Q: What does PET-OMat-S (machine-learned potential) give for rhombohedral NiFe₅O₈ (space group R3̄m) (remark: not the ground state)?
A: The average volume per atom is 11.0 A^3/atom.

Q: What does PBE give for ScGa2Al3N6 (space group P3m1)?
A: The average volume per atom is 11.7 A^3/atom.